Mg<sub>2</sub>Ta<sub>2</sub>Ir<sub>3</sub> (R-3m), ruthenium at the iridium position (Ru<sub>Ir</sub>) (11-fold site), 1 of 12 replaced; r2SCAN; substitution energy 0.85 eV
LaZnAl (P4/nmm), gallium at the aluminum position (Ga<sub>Al</sub>), 1 of 8 replaced; r²SCAN+SOC; substitution energy -0.18 eV
In<sub>4</sub>Ga<sub>3</sub>AlSb<sub>8</sub> (Pm), mercury at the gallium position (Hg<sub>Ga</sub>) (site 1 of 3), 1 of 6 replaced; r2SCAN; substitution energy 0.82 eV
Ga<sub>3</sub>AlAs<sub>2</sub>Sb<sub>2</sub> (C2), lead at the gallium position (Pb<sub>Ga</sub>) (site 2 of 2), 1 of 12 replaced; vdW-DF3-opt1 (remark: doubtful: it includes the strain energy of another functional's geometry); substitution energy 1.30 eV
CaPdAl<sub>6</sub> (P4/mmm), indium at the palladium position (In<sub>Pd</sub>), 1 of 4 replaced; HSE06 (remark: doubtful: it includes the strain energy of another functional's geometry); substitution energy 3.23 eV
silica (C2/m), carbon at the oxygen position (C<sub>O</sub>) (site 8 of 8), 1 of 24 replaced; PBEsol; substitution energy 8.26 eV
niobium monosulfide (P-3m1), lead at the niobium position (Pb<sub>Nb</sub>), 1 of 18 replaced; r²SCAN+SOC (remark: doubtful: it includes the strain energy of another functional's geometry); substitution energy 3.41 eV
Bi<sub>2</sub>Se<sub>3</sub>O<sub>10</sub> (C2/c), silicon at the selenium position (Si<sub>Se</sub>) (3-fold site), 1 of 6 replaced; PBEsol; substitution energy -4.67 eV
stannite Cu2ZnGeS4 (I-42m), Ga substituting for Ge, 1 in 5; PBEsol; substitution energy -0.74 eV
CaCo<sub>2</sub>SiGe (I4mm), zinc at the silicon position (Zn<sub>Si</sub>), 1 of 5 replaced; optB86b-vdW (remark: doubtful: it includes the strain energy of another functional's geometry); substitution energy 1.66 eV
HfIrAl2 (Cmcm), Ru substituting for Ir, 1 in 8; PBEsol; substitution energy 1.12 eV
orthorhombic lanthanum gallate, europium at the lanthanum position (Eu<sub>La</sub>), 1 of 8 replaced; r2SCAN (remark: doubtful: it includes the strain energy of another functional's geometry); substitution energy 1.76 eV
Sc<sub>4</sub>PtPd<sub>2</sub>Zn (R-3m), lutetium at the scandium position (Lu<sub>Sc</sub>) (14-fold site), 1 of 16 replaced; r2SCAN; substitution energy 0.00 eV
Ba<sub>3</sub>GeO<sub>5</sub> (P-43m), cesium at the barium position (Cs<sub>Ba</sub>), 1 of 12 replaced; r2SCAN; substitution energy 3.73 eV
minium (red lead), chromium at the lead position (Cr<sub>Pb</sub>) (6-fold site), 1 of 12 replaced; MS1 (remark: doubtful: it includes the strain energy of another functional's geometry); substitution energy -2.87 eV
Sc<sub>2</sub>BiSbTe<sub>6</sub> (P1), titanium at the scandium position (Ti<sub>Sc</sub>) (site 2 of 2), 1 of 6 replaced; r²SCAN+D3(BJ); substitution energy 1.83 eV
LaSc<sub>3</sub>Al<sub>8</sub> (Cm), hafnium at the scandium position (Hf<sub>Sc</sub>) (next to 12 Al, 3 La and 1 Sc), 1 of 9 replaced; PBEsol; substitution energy 0.42 eV
C54 RuAl<sub>2</sub>, selenium at the ruthenium position (Se<sub>Ru</sub>), 1 of 8 replaced; PBEsol; substitution energy 4.51 eV
Cd3Zn3S2Se4 (Cm), Al substituting for Zn (site 2 of 3), 1 in 9; HSE06 (remark: doubtful: it includes the strain energy of another functional's geometry); substitution energy 0.95 eV
sphalerite (zinc sulfide), tantalum at the zinc position (Ta<sub>Zn</sub>), 1 of 27 replaced; r2SCAN (remark: doubtful); substitution energy 3.38 eV
ordered BaMg<sub>0.75</sub>Zn<sub>0.25</sub> (P4/mmm), gallium at the zinc position (Ga<sub>Zn</sub>), 1 of 4 replaced; r²SCAN+SOC (remark: doubtful: it includes the strain energy of another functional's geometry); substitution energy -0.49 eV
SrBi<sub>2</sub>O<sub>6</sub> (P-31m), barium at the strontium position (Ba<sub>Sr</sub>), 1 of 6 replaced; optB88-vdW (remark: doubtful: it includes the strain energy of another functional's geometry); substitution energy 0.14 eV
Ni2Au2In (C2/c), Hg substituting for Au (next to 2 Au, 2 In and 6 Ni), 1 in 12; AM05 (remark: doubtful: it includes the strain energy of another functional's geometry); substitution energy -0.54 eV
SrMg<sub>2</sub>Rh (R3m), zinc at the magnesium position (Zn<sub>Mg</sub>) (site 1 of 2), 1 of 16 replaced; PBEsol; substitution energy -0.32 eV
Ta2Ru (P-3m1), Au substituting for Ru, 1 in 12; HSE06; substitution energy 2.37 eV
Hf<sub>2</sub>V<sub>3</sub>Pt (R-3m), palladium at the platinum position (Pd<sub>Pt</sub>), 1 of 4 replaced; HSE06; substitution energy 1.51 eV
PbZrO3 (Pbam), Ge substituting for Pb (8-fold site), 1 in 8; r²SCAN+rVV10; substitution energy 0.61 eV
RhPt<sub>5</sub> (P4/mmm), palladium at the platinum position (Pd<sub>Pt</sub>) (site 3 of 3), 1 of 45 replaced; r²SCAN+SOC (remark: doubtful: it includes the strain energy of another functional's geometry); substitution energy 0.05 eV
Na<sub>2</sub>SrSnCl<sub>6</sub> (R3), potassium at the sodium position (K<sub>Na</sub>) (site 1 of 2), 1 of 8 replaced; r²SCAN+rVV10; substitution energy -0.14 eV
IrGa<sub>4</sub>Al (I4/mcm), lithium at the gallium position (Li<sub>Ga</sub>), 1 of 16 replaced; r2SCAN (remark: doubtful); substitution energy -0.14 eV
GeSi3 (P-4m2), In substituting for Ge (site 1 of 2), 1 in 12; mBEEF (remark: doubtful: it includes the strain energy of another functional's geometry); substitution energy 1.48 eV
calcium pyroniobate (Fd-3m), barium at the niobium position (Ba<sub>Nb</sub>), 1 of 8 replaced; SevenNet-l3i5 (machine-learned potential); substitution energy 6.75 eV